First-principles data

Crystal  Space group  Case  Functional  Highest Gamma-point phonon wavenumber of the calculated cell [1/cm]
BaO  Pbcm  on the lattice of PbO  rev-vdW-DF2  385.7